| Formula | Symmetry | System | Theory | Remark | Result |
|---|---|---|---|---|---|
| Ta2WMoO11 | R3m | sheet, 1 layer | r2SCAN+rVV10 | doubtful | ionization energy 9.28 eV |
| orthorhombic Lu2SrO4 | Cmcm | neutral Lu on the Sr site (LuSr), vs. pure elements, 28 atoms/cell | DFT-HSE06 | doubtful: it includes the strain energy of another functional's geometry | formation energy 0.80 eV |
| tetragonal AlPd6Ta | P4/mmm | Ag at the Pd position (AgPd) (next to 4 Al and 8 Pd), 1/24 substitution | rev-vdW-DF2 | - | density of states within about 0.4 eV of the Fermi level 0.378 states/eV per atom |
| orthorhombic CdZn2Li3Rb3S6 | F222 | - | DFT-HSE06 | - | energy of mixing from RbLiCdS2 and RbLiZnS2 in the I-4m2 structure -1.866 meV/atom |
| rhombohedral LaNa2KI6 | R3 | - | BLYP+D3(BJ) | - | formation energy -1.97 eV/atom |
| Ir4Zn5 | I4/mmm | (110) surface, 22.5 Å film | DFT-HSE06 | - | work function 5.07 eV |
| monoclinic Zn4AgNi | C2/m | (100)-oriented surface, 17.2-Å-thick slab | DFT-PBEsol | - | calculated band gap 0.00 eV |
| orthorhombic SnZr2 | Pnma | - | MACE-MPA-0 (machine-learned potential) | - | volume 22.5 Å³/atom |
| tetragonal W5V4 | I4/mmm | (110)-oriented surface, 13.0-Å-thick slab | PBEsol+DMFT | - | largest lasting moment of a d shell in the paramagnet 0.299 μB; largest instantaneous moment of a d shell 1.887 μB; mass enhancement of the quasiparticles 1.133 |
| lapieite (NiCuSbS3) | - | (001)-oriented surface, 12.1-Å-thick slab | r2SCAN+rVV10 | - | surface energy 0.51 J/m2 |
| orthorhombic TlK2Cl3 | Immm | (001)-oriented surface, 13.3-Å-thick slab | DFT-HSE06 | - | ionization energy 5.64 eV |
| rhombohedral Ni2Co4Fe | R3m | (11-20)-oriented surface, 3.7-Å-thick slab | MEAM (force field) | - | surface energy 2.10 J/m2 |
| cubic GaCoIrSc | F-43m | (110)-oriented surface, 12.9-Å-thick slab | DFT-PBEsol | - | surface energy 1.94 J/m2 |
| monoclinic Ir4Ta2ScYSb3P | Pm | - | DFT-r2SCAN | - | hole mass (harmonic mean over directions) 0.856 m_e; energy of mixing from YScTa2Ir4Sb4 and YScTa2Ir4P4 in the Pm structure 29.80 meV/atom |
| monoclinic In2Pd7Ba3 | C2/m | (100)-oriented surface, 9.4-Å-thick slab | r2SCAN-L | doubtful: it includes the strain energy of another functional's geometry | surface energy 0.77 J/m2 |
| monoclinic TaAgCu2SSe3 | Cm | - | BEEF-vdW | - | hole mass (harmonic mean over directions) 0.772 m_e; energy of mixing from Ag3TaSSe3 and Cu3TaSSe3 in the R3m structure -7.236 meV/atom |